Relaxed structures from a DFT study of a Si vacancy near the interface of SiO2 on relaxed Si0.5Ge0.5(001)

They can include metastable forms and reference structures, such as a clean host or a free molecule. Learned potentials proposed many of the starting structures, and made any amorphous part.

A periodic cell (Ge47H4O72Si88), relaxed in r2SCAN:
211
Lattice="11.1006 0 0 0 11.1006 0 0.0499 0.6202 30.3851" pbc="T T T"
Si 4.532 10.689 0.046
O 10.424 5.483 0.102
O 0.269 0.178 0.361
O 3.011 0.22 0.383
Ge 1.642 7.362 0.488
Si 1.589 1.123 0.583
Ge 6.411 1.139 0.551
Si 6.653 6.227 0.594
O 6.211 7.808 0.628
Si 4.667 4.747 0.677
Si 9.654 4.25 0.839
Si 10.091 10.33 0.821
Si 5.37 8.818 1.647
Si 8.256 0.253 1.933
Si 2.842 5.782 1.854
Ge 0.214 2.807 1.958
Ge 5.374 2.847 1.984
Ge 0.213 8.678 2.035
Si 8.244 5.552 2.218
Ge 4.137 7.309 3.204
Si 6.909 9.883 3.215
Si 1.463 4.389 3.274
Ge 9.712 7.185 3.312
Ge 3.805 1.374 3.394
Ge 9.647 1.639 3.36
Si 6.834 4.189 3.496
Si 1.6 10.146 3.482
Ge 5.499 0.125 4.674
Ge 11.101 5.724 4.681
Ge 5.466 5.768 4.68
Si 8.282 8.561 4.666
Ge 11.047 0.193 4.764
Si 2.713 3.015 4.753
Si 8.313 2.982 4.831
Si 2.822 8.606 4.758
Ge 6.933 1.534 6.121
Si 4.1 4.379 6.109
Si 9.694 4.382 6.134
Ge 1.411 7.149 6.082
Ge 6.958 7.125 6.077
Si 9.643 9.884 6.106
Ge 1.353 1.623 6.157
Si 4.17 9.903 6.165
Si 2.763 0.18 7.496
Ge 5.54 3.009 7.485
Si 2.739 5.721 7.498
Si 8.313 5.73 7.494
Ge 5.573 8.539 7.521
Ge 11.087 8.548 7.494
Si 8.3 11.234 7.509
Ge 11.072 3.022 7.554
Ge 4.121 1.592 8.891
Ge 9.661 1.563 8.896
Si 1.396 4.376 8.916
Si 6.966 4.353 8.89
Ge 4.127 7.119 8.878
Ge 9.668 7.132 8.899
Si 1.412 9.911 8.891
Si 6.963 9.901 8.918
Si 2.774 3.013 10.28
Si 8.325 2.983 10.279
Ge 5.536 5.707 10.274
Ge 11.074 5.707 10.3
Si 2.774 8.533 10.275
Si 8.307 8.545 10.288
Ge 5.556 11.285 10.292
Ge 11.106 11.269 10.297
Ge 1.433 1.613 11.692
Ge 6.983 1.604 11.705
Si 9.676 4.322 11.688
Si 4.131 4.358 11.676
Ge 1.419 7.099 11.674
Ge 6.943 7.125 11.677
Si 4.151 9.896 11.655
Si 9.67 9.896 11.652
Si 8.295 5.684 13.037
Ge 11.061 8.507 13.004
Si 2.829 11.281 13.032
Ge 11.119 3.019 13.119
Ge 5.578 3.066 13.076
Si 2.757 5.664 13.091
Ge 5.521 8.527 13.085
Si 8.353 11.261 13.068
Si 1.383 9.905 14.283
Ge 4.243 1.592 14.441
Ge 9.7 7.014 14.413
Si 7.013 9.858 14.423
Ge 9.698 1.591 14.487
Si 6.925 4.461 14.531
Ge 4.065 7.104 14.478
Si 1.443 4.329 14.58
Si 2.617 8.537 15.737
Si 8.314 3.046 15.824
Si 8.38 8.472 15.77
Ge 0.08 11.236 15.794
Ge 5.705 11.251 15.831
Si 2.813 2.874 15.921
Ge 0.041 5.753 15.973
Ge 5.501 5.853 15.983
Ge 3.742 10.261 16.888
Si 2.005 0.855 17.017
Si 10.187 9.416 16.956
Si 0.829 7.764 17.1
Si 7.136 1.564 17.179
Ge 9.81 4.176 17.348
Si 4.213 4.267 17.273
Si 6.96 7.327 17.278
H 10.806 3.107 17.819
O 8.366 0.929 18.102
O 7.632 6.214 18.251
O 6.402 8.495 18.305
H 3.938 9.867 18.345
Si 5.496 2.638 18.432
O 3.262 5.059 18.404
O 9.803 9.842 18.506
O 1.832 0.743 18.682
O 1.051 7.664 18.748
O 4.318 1.573 18.858
Si 8.798 5.477 19.093
Si 8.935 11.005 19.22
Si 2.887 1.554 19.613
O 0.868 5.209 19.577
O 9.829 6.624 19.624
O 2.2 3 19.683
Si 2.344 4.581 19.656
O 6.197 3.104 19.818
Si 0.329 6.713 19.845
Si 6.577 9.099 19.8
O 7.623 10.323 19.891
O 9.897 0.665 20.302
O 5.136 9.629 20.346
O 8.113 4.782 20.398
O 7.073 7.935 20.835
Si 6.673 4.209 20.88
O 5.549 5.372 20.895
O 3.892 7.417 21.043
O 3.18 1.033 21.102
O 2.963 5.002 21.081
O 0.668 7.201 21.344
Si 4.189 5.913 21.56
Si 4.335 8.886 21.551
Si 10.453 11.398 21.79
O 3.038 9.704 22.024
O 9.935 9.889 22.01
O 0.95 11.393 22.093
O 6.784 3.465 22.298
Si 2.552 11.232 22.28
Si 6.853 7.903 22.444
O 5.431 8.652 22.748
O 9.784 1.284 22.867
Si 0.555 6.951 22.936
O 6.88 6.396 23.012
O 4.234 5.854 23.174
O 8.027 8.635 23.221
O 11.02 5.506 23.269
Si 9.536 9.117 23.36
O 1.991 7.096 23.648
O 10.655 8.006 23.622
O 3.145 0.543 23.733
Si 6.523 3.041 23.832
O 5.154 2.217 24.017
Si 9.265 1.987 24.218
O 9.763 3.495 24.158
O 7.659 1.991 24.279
Si 3.233 6.35 24.349
Si 10.113 5.005 24.51
Si 7.171 5.915 24.538
O 9.467 10.064 24.633
O 6.564 4.416 24.711
O 8.772 5.881 24.714
Si 4.046 1.357 24.818
O 2.775 5.042 25.159
O 3.958 7.387 25.349
O 3.062 2.442 25.485
O 9.799 1.297 25.585
O 6.539 6.998 25.574
O 10.942 5.066 25.887
O 0.593 10.605 25.944
Si 10.091 10.834 25.868
O 4.694 11.544 26.02
Si 3.153 3.878 26.197
Si 5.215 7.55 26.359
O 4.589 4.118 26.89
O 5.257 9.098 26.867
O 2.849 10.175 27.188
O 9.435 10.248 27.231
Si 4.438 10.462 27.237
Si 1.408 10.846 27.324
O 2.108 3.872 27.398
Si 10.651 4.991 27.467
O 1.382 1.327 27.625
O 5.044 6.601 27.658
O 9.113 5.42 27.755
O 10.842 3.477 28.063
Si 5.179 5.036 28.079
Si 1.22 2.817 28.211
O 6.708 4.514 28.224
O 0.549 6.062 28.177
O 0.625 10.082 28.511
Si 10.149 9.687 28.574
O 10.124 8.091 28.78
O 4.73 10.953 28.789
Si 8.005 5.189 28.902
Si 0.117 7.04 29.401
O 4.404 4.888 29.496
O 7.461 6.59 29.537
H 6.957 2.282 29.59
O 1.734 2.801 29.73
O 9.445 10.406 29.827
O 8.661 4.262 30.081
H 2.745 8.921 30.274

A periodic cell (Ge47H4O72Si88, charge -1, net moment 1 μB), relaxed in r2SCAN:
211
Lattice="11.1006 0 0 0 11.1006 0 0.0499 0.6202 30.3851" pbc="T T T"
H 2.8 8.302 0.014
O 10.529 5.546 0.234
O 11.012 0.326 0.37
Ge 1.761 7.315 0.537
Si 1.075 1.417 0.623
Ge 6.937 1.39 0.586
Si 6.486 6.556 0.739
Si 4.71 4.843 0.756
O 2.447 0.591 0.943
Si 9.536 4.475 0.942
Si 9.995 10.243 0.856
O 4.323 9.787 1.608
Ge 5.712 2.989 1.959
Si 2.877 5.729 1.965
Ge 0.184 8.555 1.989
Si 5.467 8.601 1.992
Si 8.302 0.155 2.095
Ge 11.082 2.954 2.074
Si 3.215 10.899 2.154
Si 8.157 5.776 2.304
Si 1.49 4.332 3.341
Ge 4.288 1.556 3.375
Ge 4.226 7.09 3.423
Ge 9.777 7.173 3.388
Si 7.011 9.79 3.395
Ge 9.699 1.539 3.483
Si 1.562 9.803 3.481
Si 6.996 4.229 3.579
Si 2.846 2.942 4.73
Ge 0.067 5.684 4.748
Ge 0.084 0.102 4.786
Ge 5.653 0.119 4.794
Si 8.411 8.514 4.807
Si 8.405 2.929 4.913
Ge 5.566 5.635 4.854
Si 2.877 8.46 4.867
Ge 1.493 1.544 6.148
Ge 7.041 1.499 6.238
Si 4.146 4.282 6.201
Si 9.78 4.333 6.196
Ge 1.47 7.06 6.196
Ge 7.042 7.075 6.168
Si 4.221 9.875 6.187
Si 9.759 9.867 6.194
Si 2.837 11.223 7.549
Ge 5.597 2.937 7.57
Ge 0.087 2.954 7.553
Si 2.803 5.644 7.581
Si 8.388 5.67 7.563
Ge 0.06 8.496 7.574
Ge 5.633 8.511 7.552
Si 8.411 11.207 7.594
Ge 9.77 1.536 8.945
Si 7.024 4.306 8.941
Ge 4.191 7.085 8.913
Si 1.481 9.867 8.947
Ge 4.181 1.527 8.955
Si 1.461 4.299 8.968
Ge 9.726 7.084 8.954
Si 7.026 9.865 8.952
Si 8.397 2.943 10.309
Si 2.831 2.951 10.329
Ge 0.028 5.647 10.328
Ge 5.595 5.673 10.306
Si 2.838 8.488 10.314
Si 8.354 8.5 10.321
Ge 0.077 11.227 10.345
Ge 5.616 11.227 10.335
Ge 1.485 1.568 11.74
Ge 7.039 1.564 11.717
Si 4.181 4.322 11.695
Si 9.723 4.289 11.721
Ge 1.463 7.054 11.686
Ge 6.987 7.094 11.707
Si 4.2 9.855 11.692
Si 9.717 9.857 11.673
Ge 11.095 8.453 13.012
Ge 0.056 2.983 13.139
Ge 5.631 3.029 13.077
Si 2.795 5.628 13.095
Si 8.338 5.657 13.058
Ge 5.562 8.49 13.112
Si 2.873 11.235 13.062
Si 8.393 11.223 13.077
Si 1.408 9.856 14.285
Ge 4.283 1.564 14.433
Ge 9.726 6.99 14.439
Si 7.047 9.833 14.433
Ge 9.718 1.56 14.485
Si 6.957 4.435 14.525
Ge 4.085 7.074 14.478
Si 1.473 4.311 14.578
Si 2.639 8.499 15.744
Si 8.338 3.022 15.809
Si 8.398 8.454 15.79
Ge 0.082 11.189 15.769
Ge 5.726 11.224 15.822
Si 2.845 2.856 15.887
Ge 0.073 5.727 15.983
Ge 5.521 5.822 15.957
Si 2.012 0.834 16.93
Ge 3.756 10.244 16.865
Si 10.2 9.398 16.983
Si 7.132 1.556 17.145
Si 0.847 7.747 17.107
Si 4.223 4.26 17.241
Ge 9.834 4.139 17.331
Si 6.942 7.305 17.258
H 10.817 3.064 17.814
O 8.357 0.903 18.051
O 7.634 6.176 18.191
O 3.248 5.074 18.331
O 6.336 8.424 18.305
H 3.929 9.886 18.334
Si 5.493 2.631 18.395
O 9.801 9.844 18.523
O 1.802 0.734 18.581
O 4.311 1.551 18.763
O 1.075 7.648 18.752
Si 8.801 5.457 19.038
Si 8.872 10.988 19.199
Si 2.871 1.532 19.503
O 0.846 5.173 19.493
O 9.826 6.617 19.548
O 2.209 2.988 19.576
Si 2.334 4.569 19.578
O 6.182 3.078 19.792
Si 0.321 6.674 19.806
Si 6.507 9.065 19.789
O 7.539 10.301 19.809
O 9.744 0.683 20.316
O 8.103 4.778 20.334
O 5.069 9.6 20.329
Si 6.67 4.204 20.834
O 5.521 5.345 20.848
O 7.035 7.944 20.848
O 3.141 0.957 20.958
O 2.941 4.984 21.002
O 3.853 7.401 21.047
O 0.638 7.104 21.317
Si 4.16 5.885 21.525
Si 4.272 8.88 21.56
Si 10.341 11.394 21.782
O 0.851 11.353 21.887
O 2.982 9.711 22.031
O 9.816 9.889 22.019
O 6.88 3.477 22.239
Si 2.437 11.242 22.154
Si 6.79 7.904 22.46
O 5.374 8.661 22.746
O 9.773 1.29 22.905
Si 0.472 6.84 22.902
O 6.78 6.384 22.982
O 4.178 5.778 23.128
O 10.881 5.416 23.222
O 7.961 8.612 23.263
Si 9.483 9.072 23.364
O 10.582 7.927 23.535
O 2.873 0.776 23.552
O 1.898 6.934 23.623
O 5.06 2.237 23.704
Si 6.47 3.002 23.73
O 7.6 1.973 24.246
Si 9.212 1.942 24.278
Si 3.163 6.217 24.319
O 9.764 3.434 24.353
Si 10.018 4.992 24.527
Si 7.037 5.848 24.501
Si 4.008 1.344 24.574
O 6.427 4.351 24.639
O 8.636 5.801 24.661
O 9.521 9.967 24.665
O 2.765 4.874 25.097
O 3.839 7.272 25.311
O 4.713 11.273 25.374
O 9.727 1.195 25.611
O 3.247 2.351 25.577
O 6.41 6.88 25.564
O 10.831 5.3 25.885
Si 10.137 10.76 25.894
O 0.644 10.574 25.953
Si 3.182 3.807 26.232
Si 5.101 7.55 26.296
O 5.218 9.09 26.614
Si 4.659 10.63 26.923
O 4.545 4.208 26.991
O 2.998 10.447 27.163
O 2.044 3.824 27.348
O 9.514 10.163 27.26
Si 1.497 10.9 27.315
Si 10.549 5.122 27.463
O 1.174 1.364 27.594
O 4.902 6.718 27.682
O 9.07 5.683 27.849
O 10.677 3.554 27.892
O 5.361 11.409 28.047
Si 1.036 2.86 28.122
Si 5.102 5.182 28.142
O 6.666 4.791 28.314
O 0.576 5.994 28.25
O 0.727 10.112 28.532
Si 10.261 9.669 28.601
O 10.284 8.076 28.826
Si 7.931 5.515 28.989
Si 0.233 7.012 29.463
O 4.377 5.026 29.59
O 1.41 2.909 29.688
O 7.384 6.905 29.688
O 9.44 10.283 29.849
H 6.09 1.17 30.027
O 8.584 4.546 30.139

A periodic cell (Ge47H4O72Si88, charge -2), relaxed in r2SCAN:
211
Lattice="11.1006 0 0 0 11.1006 0 0.0499 0.6202 30.3851" pbc="T T T"
O 3.288 10.885 0.138
O 10.323 5.62 0.166
O 10.826 0.426 0.277
Ge 1.593 7.451 0.506
O 5.305 9.224 0.475
Si 0.923 1.433 0.81
Si 4.622 4.778 0.819
Si 6.553 6.28 0.788
Si 9.798 10.367 0.816
Ge 6.188 1.248 0.939
Si 9.484 4.452 0.941
Si 5.846 8.332 1.745
Si 2.79 5.86 1.846
Ge 2.832 0.483 1.891
Ge 0.007 8.658 1.967
Si 8.105 0.251 2.093
Ge 10.984 3.061 2.095
Si 8.106 5.582 2.37
Ge 5.014 2.929 2.451
Si 1.505 4.411 3.25
Ge 4.228 7.222 3.249
Ge 9.703 7.137 3.331
Si 1.517 9.946 3.267
Si 6.952 9.764 3.369
Ge 9.582 1.616 3.465
Si 6.824 4.145 3.633
Si 3.142 3.06 4.363
Ge 5.386 0.235 4.486
Ge 0.073 0.167 4.671
Ge 0.074 5.711 4.699
Si 2.863 8.598 4.693
Ge 5.556 5.782 4.798
Si 8.421 8.544 4.758
Si 8.299 2.921 4.963
Ge 1.666 1.611 5.875
Ge 6.927 1.369 6.12
Si 4.173 4.349 6.097
Si 9.779 4.34 6.128
Ge 1.506 7.136 6.064
Ge 7.067 7.136 6.139
Si 4.271 9.911 6.07
Si 9.782 9.916 6.121
Si 2.875 0.153 7.418
Ge 0.196 2.968 7.389
Ge 5.615 2.947 7.459
Si 2.811 5.694 7.48
Si 8.41 5.69 7.51
Ge 0.096 8.539 7.488
Ge 5.629 8.552 7.495
Si 8.4 11.222 7.523
Ge 9.832 1.552 8.816
Ge 4.218 7.098 8.85
Ge 4.187 1.564 8.868
Si 1.487 4.333 8.878
Si 7.043 4.304 8.865
Ge 9.757 7.122 8.883
Si 1.519 9.911 8.858
Si 7.041 9.884 8.906
Si 8.454 2.955 10.221
Ge 5.62 5.674 10.247
Si 2.869 8.518 10.245
Si 2.852 2.982 10.264
Ge 0.054 5.671 10.262
Si 8.377 8.52 10.272
Ge 0.104 11.247 10.271
Ge 5.629 11.265 10.271
Ge 1.499 7.075 11.632
Si 4.231 9.879 11.642
Si 9.751 9.877 11.622
Ge 1.513 1.586 11.681
Ge 7.085 1.58 11.654
Si 4.211 4.333 11.652
Si 9.755 4.304 11.664
Ge 7.018 7.096 11.657
Ge 5.672 3.04 13.038
Si 8.37 5.662 13.02
Ge 0.031 8.475 12.972
Si 8.429 11.235 13.042
Si 2.903 11.254 13.022
Ge 0.09 2.998 13.097
Si 2.832 5.645 13.062
Ge 5.597 8.503 13.067
Si 1.448 9.873 14.261
Ge 4.323 1.574 14.409
Ge 9.765 7.001 14.401
Si 7.085 9.837 14.406
Ge 9.761 1.571 14.46
Si 6.996 4.438 14.505
Ge 4.129 7.086 14.455
Si 1.51 4.316 14.553
Si 2.676 8.509 15.726
Si 8.373 3.021 15.801
Si 8.438 8.452 15.772
Ge 0.135 11.207 15.765
Ge 5.769 11.231 15.806
Si 2.884 2.859 15.885
Ge 0.107 5.736 15.96
Ge 5.565 5.831 15.955
Ge 3.801 10.245 16.86
Si 2.062 0.838 16.965
Si 10.243 9.402 16.954
Si 0.884 7.749 17.095
Si 7.179 1.552 17.153
Si 4.27 4.255 17.243
Ge 9.866 4.151 17.324
Si 7.004 7.301 17.271
H 10.855 3.085 17.82
O 8.397 0.914 18.092
O 7.671 6.18 18.245
O 6.431 8.437 18.334
H 3.987 9.87 18.325
Si 5.541 2.628 18.41
O 3.317 5.063 18.371
O 9.849 9.836 18.507
O 1.873 0.735 18.634
O 4.374 1.549 18.84
O 1.097 7.649 18.753
Si 8.842 5.439 19.071
Si 8.954 10.987 19.205
O 0.914 5.182 19.541
Si 2.929 1.539 19.562
O 2.263 2.993 19.636
Si 2.399 4.574 19.614
O 9.869 6.592 19.607
O 6.222 3.093 19.814
Si 0.368 6.681 19.825
Si 6.599 9.069 19.814
O 7.642 10.299 19.871
O 9.884 0.667 20.302
O 8.151 4.76 20.387
O 5.153 9.6 20.354
Si 6.712 4.19 20.875
O 5.588 5.353 20.925
O 7.101 7.946 20.893
O 3.003 4.994 21.044
O 3.184 1.01 21.054
O 3.939 7.401 21.128
O 0.695 7.136 21.337
Si 4.22 5.878 21.591
Si 4.359 8.892 21.586
Si 10.436 11.404 21.789
O 3.054 9.711 22.036
O 9.901 9.9 22.018
O 0.938 11.374 22.045
Si 2.539 11.24 22.242
O 6.847 3.449 22.294
Si 6.864 7.931 22.501
O 5.459 8.716 22.788
O 9.8 1.313 22.867
Si 0.557 6.897 22.927
O 6.82 6.427 23.067
O 4.214 5.745 23.201
O 10.982 5.477 23.285
O 8.051 8.629 23.294
Si 9.567 9.112 23.377
O 1.988 7.01 23.644
O 10.682 7.989 23.58
O 3.078 0.628 23.682
Si 6.534 3.022 23.821
O 5.14 2.23 23.95
Si 9.275 1.981 24.242
O 9.744 3.5 24.233
O 7.662 1.966 24.287
Si 3.217 6.267 24.375
Si 10.083 5.02 24.554
Si 7.13 5.9 24.578
O 9.59 10.053 24.647
O 6.554 4.387 24.709
O 8.733 5.89 24.71
Si 4.031 1.377 24.768
O 2.757 4.994 25.23
O 3.938 7.343 25.328
O 9.848 1.282 25.579
O 3.106 2.43 25.554
O 6.495 6.933 25.651
O 4.706 11.469 25.846
O 10.886 5.162 25.934
Si 10.171 10.832 25.903
O 0.667 10.602 26.046
Si 3.141 3.853 26.307
Si 5.154 7.518 26.388
O 5.217 9.079 26.801
O 4.569 4.123 26.997
O 9.451 10.274 27.234
Si 4.513 10.508 27.165
O 2.912 10.317 27.361
O 2.085 3.855 27.494
Si 10.578 5.057 27.522
Si 1.428 10.908 27.462
O 1.306 1.392 27.666
O 4.91 6.622 27.709
O 9.066 5.562 27.823
O 10.747 3.515 28.025
O 6.697 4.667 28.247
Si 5.136 5.075 28.183
Si 1.113 2.856 28.298
O 0.531 6.036 28.269
O 5.109 11.119 28.542
Si 10.113 9.712 28.609
O 0.579 10.176 28.624
O 10.16 8.111 28.71
Si 7.949 5.365 28.987
Si 0.102 7.078 29.45
O 4.436 4.877 29.62
O 7.374 6.736 29.67
O 1.504 2.838 29.842
O 9.251 10.318 29.82
O 8.598 4.403 30.129
Si 4.889 11.259 30.197
H 6.717 2.854 30.252
H 2.644 9.059 30.308

A periodic cell (Ge47H4O72Si88, charge +1, net moment 1 μB), relaxed in r2SCAN:
211
Lattice="11.1006 0 0 0 11.1006 0 0.0499 0.6202 30.3851" pbc="T T T"
O 10.509 5.455 0.076
O 10.904 0.322 0.276
O 5.154 9.379 0.441
Ge 6.77 1.35 0.512
Ge 1.663 7.357 0.458
Si 4.697 4.864 0.676
Si 6.642 6.375 0.694
Si 9.864 10.23 0.721
Si 9.589 4.42 0.925
Si 0.991 1.196 0.969
Si 5.783 8.386 1.69
Ge 5.56 3.012 1.931
Si 2.837 5.791 1.855
Ge 0.038 8.569 1.881
O 1.809 0.163 1.976
Si 8.255 0.184 2.03
Ge 11.06 2.972 2.09
Si 8.231 5.701 2.286
Ge 4.177 7.28 3.186
Si 1.32 10.128 3.158
Ge 4.141 1.654 3.349
Si 1.457 4.418 3.289
Si 6.933 9.812 3.271
Ge 9.709 7.227 3.357
Ge 9.56 1.646 3.459
Si 6.916 4.271 3.529
Si 2.804 8.764 4.537
Ge 5.539 0.153 4.661
Ge 11.039 0.191 4.734
Si 2.783 3.065 4.714
Ge 0.029 5.77 4.692
Ge 5.466 5.777 4.707
Si 8.335 8.591 4.739
Si 8.285 3.009 4.903
Ge 1.446 7.271 5.991
Ge 1.401 1.629 6.076
Si 4.09 4.427 6.132
Si 9.719 4.415 6.137
Ge 6.963 7.147 6.087
Si 9.662 9.94 6.148
Si 4.124 9.958 6.081
Ge 6.924 1.549 6.166
Si 2.757 0.204 7.472
Si 8.313 0.177 7.541
Ge 0.015 3.034 7.502
Ge 5.512 3.029 7.498
Si 8.32 5.747 7.496
Si 2.736 5.819 7.461
Ge 5.538 8.585 7.464
Ge 11.108 8.581 7.487
Ge 4.102 1.608 8.889
Ge 9.696 1.604 8.888
Si 1.405 4.422 8.868
Si 6.965 4.372 8.88
Ge 4.127 7.171 8.866
Ge 9.677 7.156 8.883
Si 1.418 9.941 8.886
Si 6.939 9.928 8.891
Si 2.76 3.048 10.255
Si 8.332 3.008 10.262
Ge 5.532 5.738 10.251
Ge 11.072 5.719 10.276
Si 2.772 8.564 10.272
Si 8.291 8.565 10.256
Ge 5.541 11.3 10.283
Ge 11.111 11.293 10.291
Si 4.125 4.381 11.649
Si 9.659 9.912 11.624
Ge 1.428 1.642 11.681
Ge 6.981 1.621 11.677
Si 9.674 4.344 11.673
Ge 1.412 7.115 11.654
Ge 6.938 7.149 11.66
Si 4.141 9.919 11.656
Ge 5.572 3.082 13.045
Si 8.289 5.703 13.017
Ge 11.039 8.512 12.981
Si 2.812 11.298 13.025
Si 8.343 11.272 13.04
Ge 11.104 3.034 13.106
Si 2.749 5.679 13.07
Ge 5.509 8.541 13.077
Si 1.362 9.903 14.267
Ge 4.231 1.611 14.412
Ge 9.681 7.027 14.407
Si 7.004 9.877 14.404
Ge 9.683 1.593 14.463
Si 6.921 4.472 14.498
Ge 4.055 7.109 14.468
Si 1.429 4.348 14.556
Si 2.594 8.531 15.729
Si 8.3 3.051 15.791
Si 8.35 8.483 15.762
Ge 0.045 11.223 15.774
Ge 5.689 11.273 15.799
Si 2.791 2.884 15.885
Ge 0.027 5.762 15.962
Ge 5.503 5.851 15.959
Ge 3.732 10.266 16.847
Si 1.982 0.851 16.956
Si 10.162 9.401 16.953
Si 0.813 7.758 17.122
Si 7.122 1.577 17.151
Si 4.215 4.254 17.224
Ge 9.804 4.159 17.314
Si 6.937 7.329 17.281
H 10.799 3.08 17.765
O 8.347 0.904 18.044
O 7.661 6.223 18.221
H 3.933 9.886 18.309
Si 5.468 2.623 18.402
O 3.317 5.069 18.379
O 6.344 8.438 18.351
O 9.731 9.798 18.497
O 1.805 0.724 18.616
O 4.325 1.502 18.781
O 1.026 7.633 18.775
Si 8.79 5.439 19.066
Si 8.861 10.976 19.181
Si 2.893 1.504 19.533
O 0.896 5.132 19.466
O 2.263 2.969 19.605
Si 2.385 4.548 19.602
O 9.84 6.538 19.655
O 6.036 3.151 19.827
Si 0.344 6.609 19.835
Si 6.518 9.077 19.833
O 7.526 10.338 19.849
O 9.815 0.634 20.266
O 8.059 4.737 20.34
O 5.067 9.562 20.398
Si 6.628 4.207 20.878
O 7.08 7.979 20.908
O 3.155 0.955 21.014
O 2.968 4.949 21.047
O 5.552 5.406 21.032
O 3.812 7.386 21.201
O 0.736 6.931 21.367
Si 4.136 5.865 21.642
Si 4.286 8.864 21.645
Si 10.382 11.315 21.728
O 9.984 9.756 21.894
O 0.876 11.407 22.009
O 3.013 9.722 22.132
Si 2.472 11.252 22.224
O 6.827 3.425 22.269
Si 6.862 7.967 22.518
O 9.619 1.102 22.834
O 5.404 8.636 22.826
Si 0.515 6.728 22.951
O 6.994 6.458 23.081
O 4.1 5.702 23.258
O 7.976 8.826 23.288
Si 9.567 9.014 23.258
O 11.122 5.269 23.441
O 10.41 7.675 23.404
O 2.956 0.736 23.655
Si 6.486 3.027 23.79
O 1.887 7.037 23.756
O 5.036 2.336 23.922
O 9.657 3.346 24.111
Si 9.143 1.842 24.178
O 7.533 1.895 24.28
Si 3.139 6.272 24.436
O 9.927 9.888 24.53
Si 10.119 4.782 24.613
Si 7.243 5.866 24.57
Si 3.938 1.461 24.709
O 6.582 4.389 24.678
O 8.832 5.745 24.833
O 3.959 7.339 25.327
O 2.663 5.061 25.397
O 9.726 1.145 25.521
O 3.065 2.472 25.613
O 6.579 6.923 25.619
O 4.639 11.494 25.735
Si 10.253 10.75 25.806
O 10.881 4.645 26.037
O 0.758 10.708 26.04
Si 5.232 7.527 26.298
Si 3.152 3.881 26.382
O 5.306 9.108 26.674
O 4.644 4.2 26.923
Si 4.538 10.488 26.991
O 9.532 10.105 27.111
O 2.989 10.282 27.409
Si 1.492 10.882 27.467
Si 10.701 4.864 27.619
O 2.304 3.772 27.747
O 5.027 6.709 27.682
O 1.444 1.337 27.826
O 9.19 5.39 27.91
Si 5.192 5.15 28.103
O 0.619 6.035 28.125
O 6.728 4.684 28.292
O 5.242 11.129 28.367
O 11.005 3.483 28.46
Si 10.154 9.626 28.518
Si 1.364 2.754 28.563
O 0.624 10.08 28.577
O 10.179 8.038 28.75
Si 8.007 5.355 29
Si 0.189 7.007 29.356
O 4.413 4.992 29.517
H 7.424 2.384 29.563
O 7.493 6.795 29.61
O 9.27 10.313 29.694
Si 5.555 11.271 29.927
O 1.876 2.466 30.094
O 8.545 4.421 30.233
H 2.731 8.997 30.338
